First-principles data

Compound  Case  Functional  Remark  Result
the second transition state in the aqueous cleavage of the Si-C bond of Si(OSiH3)2(OH)-CH3 (a cluster model of a low-k organosilicate) by water (helped by NH3)  3 further explicit waters, etchant at 1 mol/L, associative path; at this point: Si-C breaks and H transfer  B3LYP-D4/C-PCM  -  silicon–carbon separation along the bond to the leaving group 2.539 angstrom; imag. freq. (abs. value) 926 1/cm
transition state of the gas-phase reaction Hf(CH3)2Cp2 + Si(OH)3(Si(OH)3) → Hf(Si(OH)3)(CH3)Cp2 + Si(OH)3(CH3)  singlet path, step 1 of 2; second reactant: a molecular model of an oxygen vacancy, which is an Si-Si bond; surface modeled: silica  ωB97X-D3(BJ)  another of the model's groups binds in the highest saddle, which may lie too low  Si–C distance (bond formed in the reaction) 3.10 angstrom; silicon-carbon bond order from Mayer analysis for the bond that the reaction forms 0.04
first transition state in the aqueous cleavage of the Si-C bond of Si(OH)F2-CH2SiH3 (a cluster model of SiC or SiCO) by H3PO4  3 further explicit waters, etchant at 1 mol/L, associative path; at this point: Si-O forms  B3LYP-D4/C-PCM  -  silicon–carbon separation along the bond to the leaving group 1.848 angstrom; imag. freq. (abs. value) 89 1/cm; d(Si–O) of the forming bond 2.194 angstrom; bond angle between the attacking and departing groups 84 °
first transition state in the aqueous cleavage of the Si-C bond of Si(OH)3-C2H5 (a cluster model of a low-k film, as made or after a plasma) by HF2⁻  3 further explicit waters, etchant at 1 mol/L, associative path; at this point: Si-F forms  B3LYP-D4/C-PCM  -  silicon–carbon separation along the bond to the leaving group 1.866 angstrom; imag. freq. (abs. value) 167 1/cm; d(Si–F) of the forming bond 2.269 angstrom; bond angle between the attacking and departing groups 86 °